DFT results

DFT (r2SCAN) predicts that Rb3NpF6 (C2) has an electron band mass of 0.56 mₑ.
DFT (r2SCAN) predicts that RbBiCu2F8 (I422) has an electron band mass of 9.80 mₑ.
DFT (r2SCAN) gives Ba3ZnPtO6 (R-3c) an electron band mass of 7.20 mₑ.
r2SCAN+rVV10 gives Cs2NbCl2F4 (C2/m) an electron band mass of 15.00 mₑ.
DFT (r2SCAN) gives Bi6TeO12 (R-3) an electron band mass of 1.10 mₑ.
r2SCAN+rVV10 gives BaAu2SiS4 (I222) an electron band mass of 0.34 mₑ.
r2SCAN+rVV10 gives NaTl5Cl6 (C2/m) an electron band mass of 0.44 mₑ.
r2SCAN+rVV10 predicts that RaSrI4 (R-3m) has an electron band mass of 0.53 mₑ.
DFT (r2SCAN) gives BaBiIO6 (P312) an electron band mass of 2.60 mₑ.
DFT (r2SCAN) gives Ba3Sr3PuO8 (R-3m) an electron band mass of 2.70 mₑ.
r2SCAN+rVV10 predicts that Cs2Cu2ZrTe4 (C222) has an electron band mass of 0.62 mₑ.
r2SCAN+U+rVV10 predicts that TiCl3 (C2/c) has an electron band mass of 17.00 mₑ.